Crystal  Case  Functional  Remark  Ionization potential [eV]
Sb2SeTe2  two-dimensional (2D) nanosheet  PBEsol  -  4.94
WSSe  two-dimensional (2D) nanosheet  PBEsol  doubtful  5.05
BiSbSe3  two-dimensional (2D) nanosheet  LDA  doubtful  5.68
CdPbO2  two-dimensional (2D) nanosheet, ε_biax = +1% in plane  rev-vdW-DF2  -  4.13
GeBiInTe4  two-dimensional (2D) nanosheet, ε_biax = -0.5% in plane  LDA  doubtful: the k-points may have missed a band edge, or a crossing of bands  5.15
HfS2 (hafnium disulfide)  two-dimensional (2D) nanosheet  HSEsol  -  7.03
In3Al2GaSe6  sheet  PBEsol  doubtful  6.07
PbSeO3 (lead selenite)  two-dimensional (2D) nanosheet, ε_biax = +0.75% in plane  PBE0@PBE  -  7.20
As6SSe4Te4  two-dimensional (2D) nanosheet  LAK  doubtful  5.32
SnSeTe  sheet  r²SCAN+D3(BJ)-ATM  doubtful  5.24
Sn2ZrPtS4Se4  two-dimensional (2D) nanosheet, uniaxial strain of +0.75% in the sheet plane, transverse to the shortest primitive vector  PBE0@PBE  -  6.75
ordered W0.5Mo0.5Se2  two-dimensional (2D) nanosheet  HSE06  doubtful: the k-points may have missed a band edge, or a crossing of bands  5.40